| Crystal | Case | Functional | Remark | Result |
|---|---|---|---|---|
| an isolated pair of neutral C and Ir atoms | lowest electronic state found, head-on collision, by centre-of-mass energy | scalar-relativistic r2SCAN | not checked against measurements | r_min at 300 eV 0.646 Å; r_min at 1000 eV 0.445 Å; r_min at 3000 eV 0.2967 Å |
| gaseous Ru(dmbd) | name: (2,3-dimethylbutadiene)ruthenium | CCSD(T)//ωB97X-D3(BJ) | not checked against measurements | vertical IE 6.33 eV; adiabatic ionization potential 6.21 eV; electron affinity at the fixed neutral geometry 0.43 eV; adiabatic electron affinity (AEA) 0.47 eV; VDE (anion) 0.45 eV |
| the reactant complex of the gas-phase ligand exchange MoCl4 + SiH(CH3)3 → MoHCl3 + SiCl(CH3)3 | triplet | r2SCAN-D4//ωB97X-D3(BJ) | not checked against measurements | ΔH(298 K) relative to separated reactants -38.1 kJ/mol |
| reactant complex of the gas-phase protolysis MoH2Cp2 + CH3OH → MoH2(CH3O)Cp + CpH | singlet | r2SCAN-D4//ωB97X-D3(BJ) | not checked against measurements | ΔH(298 K) relative to separated reactants -29.2 kJ/mol |
| breaking of the Si-C bond in a cluster model of SiC or SiCO, Si(OH)3-CH2SiH3, by H2O in the aqueous phase | 4 further explicit waters, in pure water, associative path | LC-ωPBE-D3(BJ)/SMD//B3LYP-D4 | this method missed its lab check | ΔG‡(25 °C, largest rise from reactants or any earlier minimum) 191.6 kJ/mol; log₁₀(k_TST/s⁻¹) per bond (pure H₂O, 25 °C) -20.8 |
| H interstitial in amorphous In-Ga-Zn-O (In:Ga:Zn = 1:1:2) | 162-atom sample no. 2, Fermi level at the conduction band minimum, against ½H2 | r²SCAN | a learned potential made the glass; not checked against measurements; includes a lasting rearrangement of the glass | defect formation energy at the lowest-energy site (q = -1, OH beside two trapped electrons) -0.36 eV |
| rutile TiO2/ZrO2 (110) superlattice | 1 and 3 cation planes in turn, stress-free, space group Pm, the ideal rutile cell's axes a ≤ b | PBEsol on r2SCAN+rVV10 geometries | not checked against measurements | site-averaged aa component of the Ti Born effective charge tensor 5.05 e; mean titanium dynamical effective charge along the b axis 5.05 e; ⟨Z*_cc⟩ of Ti 5.66 e; site-averaged aa component of the Zr Born effective charge tensor 5.71 e; mean zirconium dynamical effective charge along the b axis 5.71 e; ⟨Z*_cc⟩ of Zr 6.47 e |
| underdense amorphous InGaZnO4 of density 4.75 g/cm³ | O atom (bonded to 1 In and 3 Ga; 3.65 Å from the defect) at an O vacancy holding one H (charge +1; as H on metal; the missing O was bonded to 1 In, 1 Ga and 2 Zn; nearest metals Zn at 1.7 Å, Zn at 1.9 Å, Ga at 2.2 Å, In at 2.5 Å and Zn at 3.1 Å) | r²SCAN | not checked against measurements; a learned potential made the glass; without the cell's charged background, about 0.2 eV higher per unit of positive charge; with the core hole its sign may differ | O 1s binding energy shift in the initial-state approximation, relative to the O mean in the pristine film 0.93 eV; change in the atom's initial-state O 1s binding energy on introducing the defect 0.15 eV |
| gallium zinc oxide (amorphous, 1 Ga per 2 Zn) | Ga atom (bonded to 4 O at 1.79 to 1.86 Å), defect-free, quenched sample 2 | HSE06 on r2SCAN geometries | such values missed their lab check; a learned potential made the glass | ⁷¹Ga NMR quadrupolar coupling parameter C_Q -12.3 MHz |
| gas-phase reaction ZrCp2F2 → ZrCp2F + F | - | a collision-limit estimate on PBE0-D3(BJ) | not checked against measurements | log10 of the upper-bound first-order rate constant (s⁻¹) in the high-pressure limit at 200 °C -44.0; log10 of the upper-bound first-order rate constant (s⁻¹) in the high-pressure limit at 300 °C -33.2; log10 of the upper-bound first-order rate constant (s⁻¹) in the high-pressure limit at 400 °C -25.6 |
| gallium zinc oxide (amorphous, 2 Ga per 1 Zn) | O atom (bonded to 2 Ga and 1 Zn; 3.10 Å from the defect) at interstitial H (charge +1; as a hydroxyl; nearest metals Ga at 2.4 Å, Zn at 2.5 Å, Ga at 2.7 Å, Ga at 2.8 Å and Zn at 2.8 Å) | HSE06 on r2SCAN geometries | such values missed their lab check; a learned potential made the glass | NQCC C_Q for ¹⁷O 5.59 MHz |
| attack of the F⁻ ion on SiH(SiH3)2–Cl (a cluster mimicking halogen-etched silicon) with Si–Cl bond cleavage under aqueous conditions | 3 further explicit waters, etchant at 1 mol/L, associative path | ωB97M-V/SMD//B3LYP-D4 | this method missed its lab check | relative electronic energy of the pre-reactive complex (separated reactants set to zero) -30.8 kJ/mol; ΔE_elec of the intermediate (adduct) vs. separated reactants -98.3 kJ/mol; ΔE_el(separated reactants → product complex) -106.3 kJ/mol |
| gas-phase dissociative ionization e⁻ + SiF(NMe2)2 → SiF(NMe2) + NMe2⁺ + 2 e⁻ | - | ωB97M-V//ωB97X-D3(BJ) | not checked against measurements; a ground state's spin is unsure; the ion is taken intact, though it has a lower isomer | 0 K thermochemical threshold energy 10.54 eV |
| rock salt AlN with Ge on 6.25% of the cation sites and compensating vacancies on 2.08% of the cation sites | stress-free, one quasi-random Al44Ge3N48 cell | HSE06 on r2SCAN+rVV10 geometries | this method missed its lab check | theoretical energy gap (counting any defect levels) 4.61 eV |
| the aqueous cleavage of the Ge-Si bond of GeH-Si at a corner of a ten-atom cage cut from silicon and capped with H, as on a (111) face, with Si elsewhere (a cluster model of SiGe) by water | 3 further explicit waters, in pure water, direct path with no adduct | B3LYP-D4/C-PCM | this method missed its lab check; ωB97M-V's barriers for Ge and SiGe are far above those from measured etch rates | Gibbs free energy rise ΔG (25 °C, between the two barrier-defining points of ωB97M-V) 203.8 kJ/mol |
| a free-standing (101) film of 6 cation layers cut from tetragonal (P42/nmc) ZrO2 | indexed on a 3.6 × 3.6 × 5.2 Å cell, bare | r2SCAN+rVV10 | not checked against measurements | ⟨d_M–O⟩ for surface μ_3-O 2.24 Å; average Bader charge on surface O atoms bonded to 3 cations -1.34 e; ⟨d_M–O⟩ for surface μ_4-O 2.21 Å; average Bader charge on surface O atoms bonded to 4 cations -1.34 e |